trigonal ordered Mg0.5Zn0.5Se in P3m1, #156, (11-20)-oriented surface, 6.2 Å film by HSE06@PBE -> electron affinity (EA) 3.28 eV
AlN, (10-10)-oriented surface, 13.5 Å film by HSE06@PBE -> calculated lowest direct band-gap energy E_dir 4.121 eV; vs experiment: bulk AlN (wurtzite, P63mc): band gap = 5.9 eV (300 K)
Ge2STe in Cm, (010) surface, 4.0 Å film by HSE06@PBE -> calculated lowest direct band-gap energy E_dir 1.579 eV
tungstenite (WS2) in P6_3/mmc, #194, free-standing 2D crystal, 1 layer by DFT (r2SCAN) -> calculated lowest direct band-gap energy E_dir 2.018 eV; vs experiment: bulk WS2 (P63/mmc): smallest direct gap = 2.0 eV (300 K, A exciton transition energy, exciton binding not added)
orthorhombic AgAuHg2Te2I2 in Pmc2_1, #26 by DFT (r2SCAN) -> calculated band gap 0.86 eV
tetragonal Ti4Nb3Al9 in P4/mmm, #123, neutral Al vacancy (V(Al)) (next to 8 Al and 4 Ti), 32-atom cell, from the pure elements by DFT (PBEsol) -> E_form 1.38 eV
tetragonal PtNiGeSi in P4mm, #99, (110)-oriented surface, 9.4 Å film by DFT (PBEsol) -> mean nearest-neighbor separation 2.401 Å, geometric slab thickness excluding atomic radii 7.297 Å, smallest interatomic separation 2.332 Å
ordered InTe0.5Se0.5, free-standing 2D crystal by DFT (r2SCAN) (remark: doubtful) -> electron affinity (EA) 4.07 eV
monoclinic AgIn in C2/m, #12, (100)-oriented surface, 9.6 Å film by DFT (r2SCAN) (remark: doubtful: the k-mesh, or the interpolation on it, may be too coarse) -> work function 4.16 eV
orthorhombic Hg2ZnTe3 in Imm2, #44, (010)-oriented surface, 6.9 Å film by Stillinger-Weber (force field) -> E_surf 0.44 J/m²
rhombohedral Sr2Cl2BrI in R3m, #160 by HSE06@PBE -> calculated band gap 5.19 eV
cubic CoGe in Pm-3m, #221, (110)-oriented surface, 6.1 Å film by AM05 -> magnetization M 0.00 μB per atom
BCT-ZnO, (110)-oriented surface, 17.6 Å film by HSE06@PBE -> E_vac − E_VBM 7.36 eV; vs experiment: ZnO (P63mc): ionisation energy = 7.82 eV (photoemission threshold)
monoclinic WSSe in Cm, #8, free-standing 2D crystal, 1 layer by HSE06@PBE -> E_vac − E_VBM 5.52 eV
monoclinic SbPO4 in P2_1/m, #11, free-standing 2D crystal, 2 layers by DFT (LDA) -> electron affinity (EA) 2.56 eV
Ta2Nb4C3 in Cm by optB88-vdW -> D(E) averaged from about 0.4 eV below to about 0.4 eV above E_F 0.437 states/eV per atom